At the r²SCAN on HSE06 geometries level, a technetium substitutional in diamond (C) (charge +1, spin 1, about Td symmetry, nucleus: C with 4 C at 1.54 to 1.56 Å, 2.96 Å from the atom with the most spin, mean of 12 alike) (remark: in a test radical the isotropic part was over 25% off the all-electron value) shows an isotropic ¹³C hyperfine coupling constant of -1.08 MHz and a b(¹³C) (where A∥ = a + 2b) of 0.69 MHz. At the DD-PBE0 on HSE06 geometries level, a nitrogen interstitial defect neighboring titanium on the silicon site in 4H-CSi (P63mc, hexagonal) (4H polytype, charge +2, spin 1/2, on the quasi-cubic site of Si, about Cs symmetry, nucleus: C with 1 N at 1.26 Å, 2 Si at 1.90 Å and 1 Ti at 2.79 Å, 1.26 Å from the atom with the most spin) shows an isotropic ¹³C hyperfine coupling constant of -28.4 MHz, a b(¹³C) (where A∥ = a + 2b) of 14.7 MHz and a spin-up minus spin-down electron count in the atom's Voronoi cell of 0.117 electrons.